Formula, Symmetry, Functional, Calculated bandgap energy [eV]
Ca2YMoO5N, "Cmc2_1, #36", an optimally tuned hybrid with spin-orbit coupling, 5.0